Calculated properties

amorphous WO3 with 4.1 OH per nm² (a model of tungsten's native oxide) versus amorphous SiO2 with 4.1 OH per nm², initial uptake of (ethylcyclopentadienyl)(pyrrolyl)ruthenium with no inhibitor, precursor at 10 Pa
functional: transition-state theory on rev-vdW-DF2//r²SCAN+rVV10 (no better than guessing on published processes)
remark: this method missed its lab check on sticking probabilities; first steps on ideal surfaces, not a film's selectivity; one patch of a glass that a learned potential made; the limits are for a further step that takes 1 s or no time; the slab has a lower form; this approach missed its lab check on selectivity; uptake on SiO2 is rough
lower limit of the base-10 logarithm of the rate of uptake on oxidised W relative to that on SiO₂ at 150 °C: 0.0
upper limit of log10 of the uptake rate on oxidised W over that on SiO₂ at 150 °C: 6.9